First-principles data

[r2SCAN+rVV10] single Zn atom on S-deficient freestanding monolayer 1T-PtS2, one S atom removed from the top surface, transition state for permeation through the layer: deformation energy of the sheet = 3.52 eV
[r2SCAN+rVV10] one Ta atom on free-standing intact monolayer h-BN under 6% biaxial tension, transition state for permeation through the layer: deformation energy of the sheet = 13.05 eV
[r2SCAN+rVV10] one Ne atom on free-standing graphene with a four-atom hole (one C and its three neighbours), at the penetration transition state: sheet deformation energy = 0.11 eV
[r2SCAN+rVV10] Re single atom on a free-standing 1H-MoTe2 monolayer with a single O-for-Te substitution in the top Te layer, transition state for permeation through the layer: deformation energy of the sheet = 5.18 eV